Computed values

HSE06 hybrid DFT run on CrAsSe (P213) finished: calculated band gap = 1.7 eV
HSE06 hybrid DFT run on Al1 C1 N1 Nb1 (P3m1, No. 156) (remark: doubtful: it includes the strain energy of another functional's geometry) finished: formation energy = -0.5 eV/atom